DFT results

formula, symmetry, system, method, remark, result
CdCoC2O6, R-3, -, r2SCAN, doubtful, directionally averaged hole effective mass (harmonic mean) 6.657 m_0
SnSi3Ge4, Pmm2, "neutral Sn_Ge (next to 4 Si), 32-atom cell, from the pure elements", optB86b-vdW, -, ΔEf 0.3 eV